OFR2 gives ScIrSn [P4/nmm, #129] a density of states within about 0.4 eV of the Fermi energy of 0.381 states/eV per atom.
r2SCAN+rVV10 gives Sc$_{2}$VNi$_{9}$ [P4/mmm, #123] a density of states within about 0.4 eV of the Fermi energy of 0.670 states/eV per atom.
DFT-PBEsol gives Hf4ZnGaN2 [P-6m2] a density of states within about 0.4 eV of the Fermi energy of 0.316 states/eV per atom.
hybrid DFT (HSE06) predicts that Cu$_{2}$Cr$_{3}$TaS$_{8}$ [P2/m, #10] (remark: not the ground state) has a density of states within about 0.4 eV of the Fermi energy of 0.022 states/eV per atom, a near-E$_{F}$ spin polarization of -1.02 % and a largest on-site spin moment of 2.882 μ_B.
AM05 gives La$_{5}$FeAg$_{2}$ [Pbam, #55] a density of states within about 0.4 eV of the Fermi energy of 1.156 states/eV per atom.
BEEF-vdW predicts that Bi substituting for Se (site 2 of 6) in HfPt3Se6Te2 [P3m1] (1 in 18) has a density of states within about 0.4 eV of the Fermi energy of 0.319 states/eV per atom.
AM05 predicts that Ag at the Pd position in HfPdCu [P4/nmm, #129] (on 1 of 8 sublattice sites) has a density of states within about 0.4 eV of the Fermi energy of 0.340 states/eV per atom.
hybrid DFT (HSE06) gives a neutral vacant S site (site 2 of 4) in Bi$_{5}$S$_{7}$ [C2/m, #12] (supercell size: 36 atoms) a density of states within about 0.4 eV of the Fermi energy of 0.092 states/eV per atom.
BLYP gives WV$_{2}$IrO$_{8}$ [Imm2, #44] a density of states within about 0.4 eV of the Fermi energy of 0.338 states/eV per atom, a near-E$_{F}$ spin polarization of 70.96 % and a largest on-site spin moment of 1.513 μ_B.
DFT (r2SCAN) predicts that Pd at the Y position in AlB2-type YB$_{2}$ [P6/mmm, #191] (on 1 of 18 sublattice sites) has a density of states within about 0.4 eV of the Fermi energy of 0.283 states/eV per atom.
rMS-RPBEl gives LaNiSiN [P4/nmm, #129] a density of states within about 0.4 eV of the Fermi energy of 0.447 states/eV per atom.
DFT (r2SCAN) gives Rh at the Pt position in Pt$_{2}$Si$_{3}$ [P6$_{3}$/mmc, #194] (6.25% Rh doping) a density of states within about 0.4 eV of the Fermi energy of 0.265 states/eV per atom.
DFT-PBEsol predicts that La$_{2}$ZnVO$_{6}$ [R$\bar{3}$, #148] has a density of states within about 0.4 eV of the Fermi energy of 0.362 states/eV per atom, a near-E$_{F}$ spin polarization of 96.38 % and a largest on-site spin moment of 0.787 μ_B.
r2SCAN+D3(BJ) gives Cu$_{3}$Si [Pmmn, #59] a density of states within about 0.4 eV of the Fermi energy of 0.254 states/eV per atom.
MS0 predicts that neutral interstitial Zn in Mg$_{3}$Y$_{3}$AgCuZn [P$\bar{6}$, #174] (supercell size: 27 atoms) (remark: doubtful: a label or description may not fit the structure that was computed) has a density of states within about 0.4 eV of the Fermi energy of 0.698 states/eV per atom.
r2SCAN+rVV10 predicts that IrSn [P$\bar{3}$m1, #164] has a density of states within about 0.4 eV of the Fermi energy of 0.387 states/eV per atom.
GFN1-xTB (tight binding) gives a neutral vacant Si site (site 4 of 10) in SnGe$_{3}$Si$_{10}$ [R3m, #160] (supercell size: 42 atoms) a density of states within about 0.4 eV of the Fermi energy of 0.295 states/eV per atom.
r2SCAN-L gives HfTiAsP [P6$_{3}$mc, #186] a density of states within about 0.4 eV of the Fermi energy of 0.376 states/eV per atom.
DFT (r2SCAN) predicts that a neutral vacant Zr site (site 1 of 3) in Zr$_{3}$NbAl$_{12}$ [P4mm, #99] (supercell size: 64 atoms) has a density of states within about 0.4 eV of the Fermi energy of 0.274 states/eV per atom.
DFT (LDA) gives Ge at the As position (next to 6 Zr) in HfZr$_{3}$Sb$_{2}$As$_{2}$ [P3m1, #156] (on 1 of 8 sublattice sites) a density of states within about 0.4 eV of the Fermi energy of 0.368 states/eV per atom.
r2SCAN+SOC predicts that a neutral vacant Ba site in Ba$_{2}$Pd$_{3}$AgIn$_{4}$ [C222, #21] (supercell size: 30 atoms) has a density of states within about 0.4 eV of the Fermi energy of 0.529 states/eV per atom.
DFT (r2SCAN) predicts that Ti$_{3}$Te [Pm$\bar{3}$n, #223] has a density of states within about 0.4 eV of the Fermi energy of 1.278 states/eV per atom.
SCAN predicts that P at the Ru position in rutile-type RuO$_{2}$ (25% P doping) has a density of states within about 0.4 eV of the Fermi energy of 0.320 states/eV per atom.
DFT (r2SCAN) gives a neutral O interstitial in BaIr$_{2}$ [P4$_{3}$32, #212] (supercell size: 24 atoms) a density of states within about 0.4 eV of the Fermi energy of 0.562 states/eV per atom.
LAK predicts that Ge at the Ga position (12-fold site) in HfIrGa$_{5}$ [P4/mmm, #123] (20% Ge doping) has a density of states within about 0.4 eV of the Fermi energy of 0.327 states/eV per atom.
DFT (r2SCAN) gives YbPt$_{2}$B [P6$_{2}$22, #180] (remark: doubtful: the average over energy may be far from the value at the Fermi level itself, and can even change the other way) a density of states within about 0.4 eV of the Fermi energy of 3.856 states/eV per atom.
DFT-PBEsol predicts that CoCu$_{2}$Al$_{4}$ [R$\bar{3}$m, #166] has a density of states within about 0.4 eV of the Fermi energy of 0.481 states/eV per atom, a near-E$_{F}$ spin polarization of -13.02 % and a largest on-site spin moment of 0.598 μ_B.
DFT (LDA) gives a neutral Zr-on-Sb antisite (5-fold site) in Zr2PdSb3 [P-4m2] (24-atom cell) a density of states within about 0.4 eV of the Fermi energy of 0.655 states/eV per atom.
hybrid DFT (HSE06) predicts that neutral antisite Cu on the Al sublattice in RhCuAl$_{2}$ [Fm$\bar{3}$m, #225] (supercell size: 32 atoms) has a density of states within about 0.4 eV of the Fermi energy of 0.297 states/eV per atom.
HSEsol predicts that O at the N position (site 2 of 3) in Nb$_{6}$CN$_{5}$ [P$\bar{6}$m2, #187] (on 1 of 20 sublattice sites) has a density of states within about 0.4 eV of the Fermi energy of 0.159 states/eV per atom.
DFT-PBEsol gives a neutral Sc-on-Ga antisite in ScAgGa [P31m] (27-atom cell) a density of states within about 0.4 eV of the Fermi energy of 0.570 states/eV per atom.
DFT (LDA) predicts that Y substituting for Pd in δ-Pd2Al3 [P-3m1] (1 in 18) has a density of states within about 0.4 eV of the Fermi energy of 0.265 states/eV per atom.